Task: estimate the r²SCAN+rVV10 result for PbAgRb2Cl6 (P21/c).
Answer: volume 29 Å³/atom

Task: estimate the r²SCAN+rVV10 result for Na2H2P2O6·6H2O (C2/c).
Answer: formation energy -1.4 eV/atom

Q: What does DFT (r2SCAN) give for La4SnSb (C2/c)?
A: The mean Bader charge (La) is 0.82 e, the mean Bader charge (Sn) is -1.50 e and the mean Bader charge (Sb) is -1.79 e.

Task: estimate the DFT (r2SCAN) result for AuFe2MnN (P4/mmm).
Answer: mean Bader basin volume (Mn) 9.8 Å³, mean Bader basin volume (Fe) 10.2 Å³, mean Bader basin volume (Au) 21.1 Å³ and mean Bader basin volume (N) 9.2 Å³

Q: What does r²SCAN shifted to the HSE06 gap give for AgAlMo2O8 (C2/c)?
A: The refractive index at 589 nm (at 27° from a) is 2.00, the refractive index at 589 nm (along b) is 2.06 and the refractive index at 589 nm (at 27° from c) is 2.08.

Task: estimate the DFT (r2SCAN) result for Ni14CrTa (P4/mmm).
Answer: quadrupole coupling size (Cr) 5.64 MHz and highest NQR line (Cr) 2.82 MHz

Q: What does r²SCAN+rVV10 give for La6Co2Ir (P-31m) (remark: metallic, and in good metals electrons carry most of the heat)?
A: The bulk over shear modulus is 2.93, the longitudinal sound speed is 2.24 km/s, the transverse sound speed is 1.08 km/s, the mean sound speed is 1.22 km/s, the Debye temperature is 115 K and the minimum lattice thermal conductivity is 0.24 W/(m K).

Q: What does DFT (r2SCAN) give for Al3CdLi4 (P-4m2)?
A: The resistivity times mean free path along worst axis is 20.1 ×10⁻¹⁶ Ω m².

Q: What does DFT (r2SCAN) give for Ta6RhSb (Pm-3)?
A: The nearest neighbours (Ta–Ta) is 2.57 Å, the nearest neighbours (Ta–Rh) is 2.91 Å and the nearest neighbours (Ta–Sb) is 2.92 Å.

Q: What does r²SCAN+U+rVV10 give for ZnMn3O10 (P-1)?
A: The elastic constant (C11) is 215 GPa, the elastic constant (C12) is 50.2 GPa, the elastic constant (C13) is 6.5 GPa, the elastic constant (C22) is 219 GPa, the elastic constant (C23) is 5.5 GPa and the elastic constant (C33) is 26.8 GPa.

Q: What does DFT (r2SCAN) give for VCr3 (Cmcm)?
A: The states at the Fermi level per eV per atom of its element (V 3d) is 0.87 and the states at the Fermi level per eV per atom of its element (Cr 3d) is 0.30.

Task: estimate the r²SCAN+rVV10 result for PaCa2K3S6 (C2/m).
Answer: hole mass (at 6° from a) 2.5 m_e, hole mass (along b) 3.1 m_e and hole mass (at 6° from the normal to the ab plane) 17 m_e